monoclinic SnGeBi$_{4}$Te$_{8}$ [C2/m] was studied in rev-vdW-DF2, where its electron effective mass equals 0.12 m_e.